DFT results

Task: estimate the HSE12 result for Li₄Be₄AsP₃ (Imm2, no. 44).
Answer: bulk elastic modulus 58 GPa

Q: What does rigid-ion Morse (force field) give for MgAl₂TiO₆ (R3̄, no. 148)?
A: The bulk elastic modulus is 159 GPa.

Q: What does HSE06 hybrid DFT give for MoPd₃ (I4/mmm, no. 139)?
A: The bulk elastic modulus is 235 GPa.

Q: What does r2SCAN meta-GGA give for NiSc (Cmcm, no. 63)?
A: The bulk elastic modulus is 102 GPa.

Q: What does MACE-MPA-0 (machine-learned potential) give for CaGeO₂S (P4mm, no. 99)?
A: The bulk elastic modulus is 93 GPa.

Task: estimate the PET-OMAD-S+D3(BJ) (machine-learned potential) result for BeCd3SeTe3 (P3m1).
Answer: bulk elastic modulus 50 GPa

Task: estimate the DFT (PBEsol) result for MgCd₂Zn₅O₈ (P3m1, no. 156).
Answer: bulk elastic modulus 127 GPa

Q: What does PET-OMAD-S (machine-learned potential) give for Ga₂AlB₂N₅ (R3m, no. 160)?
A: The bulk elastic modulus is 231 GPa.